First-principles data

compound; symmetry; system; functional; remark; result
In₇GaSe₅S₃; Pm, no. 6; 2D sheet, 2 layers; HSE06+D3(BJ); -; "calculated lowest direct bandgap 2.001 eV; m_h* (harmonic average over directions) 3.644 mₑ"
Hf₂GeAs₃; P4̄m2, no. 115; neutral point defect V_As (8-fold site), 24-atom cell; AM05; -; mean density of states in a window of roughly ±0.4 eV centred on E_F 0.372 states/eV per atom
MgLa₂Sn₉; P4/mmm, no. 123; neutral point defect Mg_La, 24-atom cell, from the pure elements; r2SCAN+SOC; -; defect formation enthalpy ΔH_f 2.6 eV
HfIr₅Al₄; P4/mmm, no. 123; -; r2SCAN; -; "lattice constant a 2.974 Å; c lattice constant 16.00 Å"
LiScZrCoCu₂Al₃; Pm, no. 6; -; LDA; doubtful: it includes the strain energy of another functional's geometry; mixing enthalpy with respect to Amm2 Sc₂ZrCoCu₂Al₃ and Amm2 Li₂ZrCoCu₂Al₃ 27.74 meV per atom
B₃N₂As; P3m1, no. 156; neutral point defect V_N (site 3 of 4), 48-atom cell; GFN1-xTB (tight binding); -; mean density of states in a window of roughly ±0.4 eV centred on E_F 0.063 states/eV per atom
In₂Ga₂BAs₅; Cm, no. 8; point defect Te_As (site 2 of 5), 1 in 15; HSE06; -; substitution energy 1.1 eV
WSnS₄; Cm, no. 8; 2D sheet, 2 layers; HSE06; -; calculated electronic band gap 0.0 eV
Ga₄Al₂PAs₅; Pm, no. 6; -; PBEsol; -; "lattice constant a 5.617 Å; b-axis length 3.986 Å; c lattice constant 11.96 Å"
In3Al2As3Sb2; Imm2; -; HSE06; -; calculated lowest direct bandgap 0.844 eV
Ta8Ni; I4/mmm; (110) surface, 20.2 Å film; r2SCAN; -; "mean distance to the closest neighbouring atom 2.762 Å; slab thickness d between the centres of the outermost atoms 17.96 Å; shortest interatomic contact 2.643 Å"
NaLiNb₂Se₄; P3̄m1, no. 164; (101̄0)-oriented surface, 12.1 Å film; r2SCAN; -; surface energy 1.1 J/m2
Ti₂Al₃; -; (100) surface slab, about 8 Å thick ({110} on the underlying cubic axes), with Si for the outermost Al; HISS; -; mean density of states in a window of roughly ±0.2 eV centred on E_F 0.469 states/eV per atom
Fe3AlSi2; P4/mmm; -; HSE12s; -; mean density of states in a window of roughly ±0.2 eV centred on E_F 0.189 states/eV per atom
MnPt₄Ni₄; I4/mmm, no. 139; -; SevenNet-0 (machine-learned potential); -; mean atomic volume 13 Å3/atom
MgAg₂I₄; I4̄2m, no. 121; -; GFN1-xTB (tight binding); -; average electron effective mass 0.51 mₑ